formula; system; theory; remark; minimum O-Ru distance between adsorbate O and surface Ru [angstrom]; closest H···O hydrogen-bonding contact from adsorbate O-H to the acceptor O [angstrom]; largest change in S–O bond distance upon adsorption [angstrom]; largest change in O–H bond distance upon adsorption [angstrom]
MeSO3H adsorbed on Ru(0001), with a quarter layer of O in hcp hollows (2×2); adsorbed as the whole molecule, 0.99 per square nanometre; r2SCAN+rVV10; at best metastable, as a reacted form is lower in r2SCAN+rVV10; 2.17; 1.52; -0.059; 0.056